{"compound": "H-doped Σ3 (112)[1-10] symmetric tilt grain boundary in bcc W", "system": "one solute per 0.74 nm² of boundary area", "method": "RPBE", "remark": "the same calculation in r2SCAN missed its lab check", "lowest segregation energy, referenced to an interstitial site in bulk W (negative values favour segregation) [eV]": -0.61}